Calculated properties

Formula	Symmetry	Method	Remark	Formation enthalpy [eV atom⁻¹]
CsZnSbBr6	P312	SCAN+rVV10	-	-1.2
Sr2Ag2AsPO8	Amm2	SOGGA11	doubtful: it includes the strain energy of another functional's geometry	-1.6
In3BSb4	I-42m	SCAN	doubtful: it includes the strain energy of another functional's geometry	0.0
PdNb2Se6	C2/m	HSE06	doubtful: it includes the strain energy of another functional's geometry	-0.8